Simulation summary

| compound | symmetry | theory | principal EFG component V_zz at the Ir site [×10²¹ V/m²] | asymmetry parameter η of the Ir EFG tensor | modulus of the iridium nuclear quadrupole coupling e²Qq/h [MHz] | highest zero-field quadrupole resonance frequency of the Ir nuclei [MHz] |
|---|---|---|---|---|---|---|
| RhIr2Cu | C2/m | r²SCAN | 6.14 | 0.14 | 121 | 60.8 |